formula	space group	system	functional	remark	result
bare monoclinic HfO2(-111)	-	band of the Hf-O stretch of O bonded to three Hf and Mo (mixed with the Mo-O stretch of O bonded to three Hf and Mo; one mode per cell) at the reacting site after the step MoCl5 → MoCl4* + Cl*, 1.3 nm² cell	DFT-PBEsol	such values missed their lab check in r2SCAN+rVV10; the product may have lower forms; less sure, as it couples to atoms that were held	ν̃_harm 506 cm⁻¹
a free-standing (110) film of 4 cation layers cut from non-polar orthorhombic (Pbcn) Hf0.5Zr0.5O2	-	indexed on a 5.0 × 5.7 × 5.2 Å cell, Hf and Zr in alternate planes, with 3 H2O taken up on each face per 39 Å² cell	r2SCAN+rVV10	not checked against measurements; it may have no barrier to the lower form; some molecules are loosely bound and turn easily; sensitive to the arrangement of H; only metastable; the k-mesh can miss a band edge	ionization potential (IP) at the face with the higher vacuum level 7.33 eV; E_vac − E_VBM at the surface with the lower E_vac 6.77 eV; higher-vacuum-level-side electron affinity 2.18 eV; depth of the conduction band minimum below the lower of the two surface vacuum levels 1.62 eV; calculated energy gap (counting any surface states) 5.2 eV
polar orthorhombic (Pca21) Hf0.5Zr0.5O2 with Mg on 6.25% of the cation sites and compensating vacancies on 3.12% of the O sites	-	(111) film at -2% biaxial strain, one quasi-random Hf15Zr15Mg2O62 cell, uniform polarization reversal with oxygen crossing the cation planes, through Pbcm	DFT (r2SCAN)	the same calculation in r2SCAN+rVV10 missed its lab check; real films switch at far lower fields	theoretical intrinsic coercivity from the steepest slope of the polarization-reversal path, forward 21.6 MV/cm; intrinsic Ec from the steepest slope of the path (backward) 15.7 MV/cm
ligand redistribution Ti(CH3)3Br(g) + Al(CH3)3(g) → Ti(CH3)4(g) + Al(CH3)2Br(g)	-	-	ωB97X-D3(BJ)	-	R_Ti–Br (reacting bond in reactant 1) 2.36 Å; Mayer bond order of the first reactant's reacting titanium–bromine bond 1.03; q(Ti) (Hirshfeld, reactant 1) 0.50 e; length of the aluminum–carbon bond that reacts in the second reactant 1.96 Å; Mayer bond order in reactant 2 of the Al–C bond involved in the reaction 1.05; net atomic charge of Al in the second reactant from Hirshfeld analysis 0.59 e
hafnium(III) nitride	#225	vacancy-mediated migration of Ir, on N's site, paired with a vacancy of N	DFT (r2SCAN)	-	QB(Ir, TS) from Bader charge analysis -2.25 e; m_Ir at the TS 0 μ_B; saddle-point relaxation volume 25.0 Å^3; closest Ir-Hf contact in the saddle-point configuration 2.43 Å
amorphous Ga-Zn oxide (Ga:Zn = 2:1)	-	Zn atom (with a share of the trapped electrons; neighbours O at 1.90, 1.97 and 2.03 Å; nearest metal Ga at 2.46 Å; 1.51 Å from the defect) at an O vacancy (charge 0; the missing O was bonded to 2 Ga and 1 Zn; nearest metals Zn at 1.5 Å, Ga at 1.6 Å, Ga at 1.8 Å, Ga at 3.1 Å and Ga at 3.3 Å)	DFT (r2SCAN)	not checked against measurements; a learned potential made the glass; with the core hole its sign may differ	initial-state Zn 1s core-level binding energy shift relative to the Zn average in the defect-free film 0.70 eV; Zn 1s binding energy shift without final-state effects, relative to the same atom in the absence of the defect 0.78 eV
c-elemental silicon	-	K at a substitutional site, neutral, 1 unpaired electron, K relaxed off the site, 1e20 defects/cm³	PBEsol (partly with r2SCAN force constants) + T-matrix and Boltzmann transport	the same calculation in r2SCAN missed its lab check; leaves out scattering by the defect's spin or reorientation; from a small supercell, whose images affect the defect strongly; rough, as an atom is too loosely held to be harmonic; rough, as it relaxed to another structure than r2SCAN's; that move may be an artifact of one k-point; sensitive to a small gap between the defect's levels	κL (300 K, defect mass perturbation only) 124 W/m-K; LTC at 300 K with the defect modelled solely by changes in interatomic force constants 38.7 W/m-K
W/o-ZrO2/W stack in short circuit ((001)-oriented Pca2_1 film, (110)-oriented metal)	-	8 cation planes thick, bcc W strained to fit the film, abrupt single-domain model, polarization counted from cubic fluorite, with 1 O removed for each outermost cation at its top interface, polarized toward the top interface	PBEsol with a finer k-mesh on r2SCAN+rVV10 geometries	not checked against measurements; includes any change in the interface's reconstruction	uncorrected ΔE_red (stoichiometric → reduced interface, vs. O2 at 0 K) 4.52 eV per O removed
Bi atom occupying an Ru site in amorphous Ru72B28	-	mean over sites	DFT (r2SCAN)	not checked against measurements; a learned potential made the glass	substitutional formation energy referenced to bulk Bi and bulk Ru 2.17 eV
amorphous gallium-zinc oxide (1:1 Ga:Zn)	-	O atom (bonded to 3 Ga; 2.89 Å from the defect) at an O vacancy holding two H (charge +2; as one H on metal and a hydroxyl; the missing O was bonded to 2 Ga and 1 Zn; nearest metals Zn at 1.7 Å, Ga at 1.8 Å, Ga at 3.0 Å, Ga at 3.1 Å and Ga at 3.6 Å)	LAK on r2SCAN geometries	such values missed their lab check; a learned potential made the glass; includes a lasting rearrangement of the glass	¹⁷O quadrupolar coupling constant C_Q 4.89 MHz
single Rh atom adsorbed at a close-packed step of V(110)	-	-	DFT-PBEsol	the same calculation in r2SCAN+rVV10 missed its lab check on metal adatoms; one such structure, met by chance	E_ads relative to the isolated atom, incorporated or surface-restructured configuration -7.941 eV
EtSH adsorbed on Ge(100)-(2×1), with one SH and one H on each dimer, and every SH on the same side of the row	-	coverage 0.78 per nm², intact	r2SCAN+rVV10	-	adsorption-induced deformation energy of the surface 0.01 eV; E_def(adsorbate) 0.00 eV; interaction term of the adsorption energy, with adsorbate and surface in their deformed geometries -0.44 eV; change in nonlocal dispersion energy on adsorption -0.23 eV
the aqueous cleavage of the Si-O bond of Si(NH2)(OH)2-OSiH3 (a cluster model of silicon oxynitride) by HF with HCl	-	3 further explicit waters, etchant at 1 mol/L, its parts already together, an alternative to the lowest path found, associative path	ωB97M-V/SMD//B3LYP-D4	this method missed its lab check; rough, as a constrained structure stands in for a saddle	Gibbs free energy barrier at 25 °C (largest rise from the reactants or any preceding minimum) 42.0 kJ/mol
amorphous In-Zn oxide (In:Zn = 1:2)	-	O atom (bonded to 2 In and 2 Zn; 3.56 Å from the defect) at an O vacancy holding two H (charge 0; as two H on metals; the missing O was bonded to 1 In and 3 Zn; nearest metals Zn at 1.9 Å, Zn at 2.0 Å, In at 2.1 Å, Zn at 2.7 Å and Zn at 2.9 Å)	LAK on r2SCAN geometries	such values missed their lab check; a learned potential made the glass	¹⁷O quadrupolar coupling constant C_Q -2.23 MHz
wolfram	#229	randomly distributed substitutional I on W sites, 6.0 per 100 lattice sites, atoms at rest, averaged over directions	LDA + Kubo-Greenwood on PBEsol geometries	spin-orbit coupling, which is left out, would probably raise it	ρ_res 58.0 uOhm cm; ρ_res/c (c = defect concentration) 9.7 μΩ cm per % of sites
Ta2O5 in non-crystalline form	-	reaction Ta-O + CH3OH → Ta-OCH3 + H-O of one molecule with one Ta-O bond, at one 2.11 Å bond picked as typical, with the attacked Ta bonded to 6 O, and the leaving O to 3 Ta at angles of 104° and 127° to the bond	transition-state theory on r2SCAN+rVV10	not checked against measurements; a learned potential made the glass; other bonds change too; may be several orders of magnitude too high; the search is unsure in glasses with a metal; the attacked bond doesn't fully break; includes a lasting rearrangement of the glass; no tunnelling or back reaction	reaction rate per bond at 25 °C in equilibrium with a gas reservoir at 1 bar (log10 of the value in s⁻¹) -31.7
amorphous indium-gallium oxide (3:1 In:Ga)	-	In atom (with a share of the trapped electrons; neighbours O at 2.12, 2.14, 2.17, 2.23 and 2.24 Å; nearest metal In at 2.95 Å; 2.17 Å from the defect) at an O vacancy with one H 2.6 Å away (charge -1; as H on metal; the missing O was bonded to 3 In; the metals nearest to the vacant site are In at 1.6 Å, In at 2.2 Å, In at 2.5 Å, In at 2.8 Å and Ga at 3.0 Å)	HSE06 ΔSCF on r2SCAN geometries	not checked against measurements; a learned potential made the glass; it may ionize in a larger cell; metals trap two of the electrons, and in HSE06 such forms are almost never as stable as charge +1; without the cell's charged background, about 0.2 eV higher per unit of positive charge	XPS chemical shift ΔEb of the In 3d level relative to its mean in the defect-free film -0.44 eV
rock-salt lead monoselenide	#225	Al interstitial	hybrid DFT (HSE06)	-	nearest-neighbour Al–Se distance, charge state +3 2.41 Å
N-substituted o-ZrO2 (Pca2₁, polar) with N on 3.12% of anion sites and compensating vacancies on 1.56% of O sites	-	(111) film at +2% biaxial strain, Zr32O61N2 cell, uniform polarization reversal through the tetragonal structure	DFT-PBEsol	not checked against measurements; the tetragonal structure is distorted	ΔE between final and initial polarization states, E_final − E_initial, with dopants kept on their original sites 5.8 meV per formula unit; Ps along c (ΔP/2) 44.3 μC/cm²
3C-SiC(001)-2×1 with the rest of the surface covered by H	-	reaction PH2* → PH* + H* (decomposition of an adsorbed fragment; the group's H moves to a surface Si atom that is bonded to its site) at the two atoms of one dimer (Si-PH2 and bare Si), 1.52 nm² cell	r2SCAN+rVV10	the reference surface relaxed to a lower form	r(H-Si), bond formed, in the product geometry 1.48 Å
vapor-phase conversion of VCl4 to V(CH3CH(CH3)O)Cl3 by protonolysis with CH3CH(CH3)OH (byproduct HCl)	-	-	PW6B95-D3(BJ)//ωB97X-D3(BJ)	the same calculation in ωB97M-V missed its lab check on activation energies	ΔH‡(298 K) relative to separated reactants on the doublet surface 6.7 kJ/mol
Nb2O5 in non-crystalline form	-	one H2O molecule, at one cell's bottleneck, centred 1.93 Å from the nearest atom of the undisturbed glass, closest contact H to O 1.69 Å, at the transition state	r2SCAN+rVV10	a learned potential made the glass; for the intact gas, which may also react with the glass	7th highest harmonic frequency from the guest-only partial Hessian 380 cm⁻¹; 8th highest harmonic frequency from the guest-only partial Hessian 200 cm⁻¹
As2Se3 in non-crystalline form	-	one triplet O2 molecule, at one cell's bottleneck, centred 1.57 Å from the nearest atom of the undisturbed glass, closest contact O to As 2.91 Å	r2SCAN+rVV10	a learned potential made the glass; the search can miss sites where the gas takes an electron or reacts; one of the path's saddles is unconfirmed, so the barrier may be too low	jump length across the barrier 3.3 Å; largest shift in position of a glass atom from before to after the hop 1.7 Å; ΔE‡ for that one hop from the shallower to the deeper site (coarser settings) 0.19 eV; energy barrier for that single jump from its lower-energy side at coarser settings 0.36 eV
dimerized (100) face of Si0.5Ge0.5, each dimer carrying OH on its silicon atom and H on its germanium atom, with the OH groups zigzagging from side to side along the row	-	surface Si atom (bonded to O, Si and Ge, and to O of the adsorbate; 1.4 Å below the adsorbate-free surface's top heavy atom) beside reacted RuO4 (split into O2Ru (on Ge and Si), O (on Si) and O (on Ge and Si)), coverage 0.82 per nm²	r2SCAN ΔSCF on r2SCAN+rVV10 geometries	its lab check passed, but had no case like this; one random arrangement of the alloy; other products may be lower	Si 2p3/2 BE (vs. E_vac of the adsorbate-free surface, one-point calibration to experiment) 104.90 eV; ΔBE(Si 2p3/2) vs. the substrate peak 1.26 eV; initial-state part of BE(Si 2p3/2) − BE(substrate Si 2p3/2) 0.46 eV; screening component of the substrate-referenced silicon 2p3/2 binding-energy shift 0.80 eV
reaction Rh(MeCp)(chd)* + O* → Rh(cyclo[CH2CHCHCHCHCH])(MeCp)* + OH* on Rh(211) precovered with 7.9 O per nm²	-	1.78 nm² cell, chd: 1,3-cyclohexadiene	harmonic transition-state theory on rev-vdW-DF2	this method missed its lab check on clean surfaces' barriers; the layer rearranges into a higher form than its reference, and a lower one may exist; an adsorbate's ring lies on the surface, and has nearly left its metal; may be too fast, as any rise to the separated fragments isn't counted	base-10 logarithm of the per-site forward rate constant in s⁻¹ at 200 °C and unit coverages 3.4; base-10 logarithm of the per-site forward rate constant in s⁻¹ at 300 °C and unit coverages 4.9; base-10 logarithm of the per-site forward rate constant in s⁻¹ at 400 °C and unit coverages 6.0
first transition state in the aqueous cleavage of the Si-C bond of Si(OH)F2-CH2SiH3 (a cluster model of SiC or SiCO) by HF with H3O⁺	-	3 further explicit waters, etchant at 1 mol/L, its parts already together, associative path; at this point: Si-F forms and H transfer	B3LYP-D4/C-PCM	-	distance between the central Si and the leaving C 1.835 Å; imaginary frequency (absolute value) 206 cm⁻¹; internuclear distance of the nascent Si–F bond 2.291 Å; angle between the incoming and leaving groups at the reaction center 83 degrees
reaction SiF3(SiH2CH3) + H2O2 → SiF3(OSiH2CH3) + H2O in aqueous solution	-	undissociated molecules at 1 mol/L in pure water, no explicit solvent	ωB97M-V/SMD//B3LYP-D4	checked against only a few measurements	Gibbs free energy change for the reaction at 25 °C -545.6 kJ/mol; electronic energy difference ΔEel (products minus reactants) -562.6 kJ/mol
electron-attachment-induced C2H4 loss from gas-phase NbCl5(C2H4) giving NbCl5⁻	-	-	B2GP-PLYP-D3(BJ)//ωB97X-D3(BJ)	not checked against measurements	thermochemical threshold Eth(0 K) -2.77 eV
hydroxylated bixbyite In2O3(111), with 3.4 bridging OH per nm²	-	reaction O-H* + O-In(OH)2* → (O)2In(OH)* + H2O (condensation; following O-H* + InMe3 → O-InMe2* + CH4 and then O-InMe2* + H2O → O-InMe(OH)* + CH4 and then O-InMe(OH)* + H2O → O-In(OH)2* + CH4; the grafted In is bonded to one O and one OH of the surface), 1.78 nm² cell	HSE06-D3(BJ)//r2SCAN+rVV10	not checked against measurements	ΔE_rxn (separated products, best site found) 1.47 eV
Be-doped polar orthorhombic HfO2 (Pca2₁) with Be on 3.12% of cation sites and charge-compensating vacancies on 1.56% of O sites	-	(111) film at +2% biaxial strain, one quasi-random Hf31BeO63 cell, uniform polarization reversal with oxygen crossing the cation planes, through Pbcm	DFT (LDA)	the same calculation in r2SCAN+rVV10 missed its lab check; real films switch at far lower fields	theoretical intrinsic coercivity from the steepest slope of the polarization-reversal path, forward 20.3 MV/cm; intrinsic Ec from the steepest slope of the path (backward) 19.6 MV/cm
O-site C with added H close to the a-SiO2/a-InGaZnO4 interface	-	2.2 Å into the amorphous InGaZnO4 from interface 2	TASK	one site in one model; a metastable level in HSE06; the glass itself may hold the carrier; the passivant doesn't stay bonded at the defect; includes a wider rearrangement of the stack; an unsure charge correction; the same calculation in HSE06 missed its lab check	trap energy ET − EV for the +7/+5 transition, with respect to the a-InGaZnO4 valence band 2.44 eV; trap energy ET − EV for the +4/+3 transition, with respect to the a-InGaZnO4 valence band 0.90 eV
titanium monosilicide	#62	Be dopant on a Ti site	PBEsol on r2SCAN geometries	not checked against measurements	Be impurity formation energy, referenced to bulk Be and bulk Ti 3.37 eV